DFT results

Calculations on MoGeSi in #129 with DFT (r2SCAN) yield a Mo 4d orbital occupancy per atom of 5.5, a centre of gravity of the occupied Mo 4d states with respect to the Fermi energy of -2.74 eV, a Ge 4s orbital occupancy per atom of 1.3, a centre of gravity of the occupied Ge 4s states with respect to the Fermi energy of -8.62 eV, a Ge 4p orbital occupancy per atom of 2.6 and a centre of gravity of the occupied Ge 4p states with respect to the Fermi energy of -3.34 eV. Calculations on MgIn2Al in P4mm with DFT (r2SCAN) yield an In 5s orbital occupancy per atom of 1.3, a centre of gravity of the occupied In 5s states with respect to the Fermi energy of -4.83 eV, an In 5p orbital occupancy per atom of 2.0, a centre of gravity of the occupied In 5p states with respect to the Fermi energy of -3.69 eV, an Al 3p orbital occupancy per atom of 2.4 and a centre of gravity of the occupied Al 3p states with respect to the Fermi energy of -3.35 eV. Calculations on TiRhMnO6 in #163 with r2SCAN+U yield an O 2p orbital occupancy per atom of 4.8 and a centre of gravity of the occupied O 2p states with respect to the Fermi energy of -3.76 eV. Calculations on Al2Ti2Sc in #127 with DFT (r2SCAN) yield a Sc 3d orbital occupancy per atom of 1.8, a centre of gravity of the occupied Sc 3d states with respect to the Fermi energy of -1.03 eV, a Ti 3d orbital occupancy per atom of 3.0, a centre of gravity of the occupied Ti 3d states with respect to the Fermi energy of -1.06 eV, an Al 3p orbital occupancy per atom of 2.5 and a centre of gravity of the occupied Al 3p states with respect to the Fermi energy of -2.30 eV. Calculations on SrLaCuGe3 in Fmmm with DFT (r2SCAN) yield a La 5d orbital occupancy per atom of 2.2, a centre of gravity of the occupied La 5d states with respect to the Fermi energy of -2.34 eV, a La 4f orbital occupancy per atom of 0.2, a centre of gravity of the occupied La 4f states with respect to the Fermi energy of -1.82 eV, a Cu 3d orbital occupancy per atom of 9.7 and a centre of gravity of the occupied Cu 3d states with respect to the Fermi energy of -3.53 eV. With r2SCAN+rVV10, we obtain for C16H19NO2S in #2 a N 2p orbital occupancy per atom of 3.8, a N 2p-band center vs. VBM (occupied states) of -5.16 eV, a S 3p orbital occupancy per atom of 1.5 and a S 3p-band center vs. VBM (occupied states) of -7.50 eV. Calculations on SnAl3Pt4La2 in #115 with DFT (r2SCAN) yield an Al 3p orbital occupancy per atom of 2.1, a centre of gravity of the occupied Al 3p states with respect to the Fermi energy of -3.25 eV, a Sn 5s orbital occupancy per atom of 1.3, a centre of gravity of the occupied Sn 5s states with respect to the Fermi energy of -8.02 eV, a Sn 5p orbital occupancy per atom of 2.7 and a centre of gravity of the occupied Sn 5p states with respect to the Fermi energy of -3.49 eV. With DFT (r2SCAN), we obtain for RhCaTeO6 in #149 a Rh 4d orbital occupancy per atom of 6.9, a Rh 4d-band center vs. VBM (occupied states) of -3.28 eV, a Te 5s orbital occupancy per atom of 0.7, a Te 5s-band center vs. VBM (occupied states) of -10.18 eV, a Te 5p orbital occupancy per atom of 1.2 and a Te 5p-band center vs. VBM (occupied states) of -6.32 eV. Calculations on Pt2CuSn in I4/mmm with DFT (r2SCAN) yield a Pt 5d orbital occupancy per atom of 9.1, a centre of gravity of the occupied Pt 5d states with respect to the Fermi energy of -3.85 eV, a Cu 3d orbital occupancy per atom of 9.8, a centre of gravity of the occupied Cu 3d states with respect to the Fermi energy of -2.88 eV, a Sn 5s orbital occupancy per atom of 1.4 and a centre of gravity of the occupied Sn 5s states with respect to the Fermi energy of -8.92 eV. With DFT (r2SCAN), we obtain for Ce3Al in P63/mmc a Ce 5d orbital occupancy per atom of 2.4, a centre of gravity of the occupied Ce 5d states with respect to the Fermi energy of -1.33 eV, a Ce 4f orbital occupancy per atom of 1.1, a centre of gravity of the occupied Ce 4f states with respect to the Fermi energy of -0.42 eV, an Al 3p orbital occupancy per atom of 1.8 and a centre of gravity of the occupied Al 3p states with respect to the Fermi energy of -1.47 eV. With DFT (r2SCAN), we obtain for Ir12Zr2Si7 in #147 a Zr 4d orbital occupancy per atom of 2.9, a centre of gravity of the occupied Zr 4d states with respect to the Fermi energy of -3.19 eV, an Ir 5d orbital occupancy per atom of 8.1, a centre of gravity of the occupied Ir 5d states with respect to the Fermi energy of -3.83 eV, a Si 3p orbital occupancy per atom of 2.8 and a centre of gravity of the occupied Si 3p states with respect to the Fermi energy of -5.32 eV. Calculations on Dy2GeO5 in #15 with DFT (r2SCAN) yield an O 2p orbital occupancy per atom of 5.0 and an O 2p-band center vs. VBM (occupied states) of -1.78 eV.